{"formula": "orthorhombic TiNiSi", "sg": "Pnma", "case": "+1% uniaxial strain along [100]", "xc": "DFT-PBEsol", "density of states within about 0.4 eV of the Fermi level [states/eV per atom]": 0.532, "energy relative to the unstrained cell [meV/atom]": 0.857, "uniaxial stress, positive in tension [GPa]": 2.342}
{"formula": "ordered Bi2Se1.5Te1.5", "sg": "R-3m, No. 166", "xc": "HSE06+D3(BJ)", "theoretical smallest direct gap [eV]": 0.747}